According to r2SCAN+U, UMoO5 in Pcca (T = 600 K) has a κL of 3.7 W/m-K, a κL (isotopically pure) of 3.8 W/m-K, a lattice thermal conductivity including grain-boundary scattering (100 nm grains) of 3.1 W/m-K, a lattice thermal diffusivity of 1.4 mm²/s, a CV of 2.75 MJ/(m³ K) and a heat-capacity-weighted anharmonic phonon linewidth as a percentage of frequency of 4.6.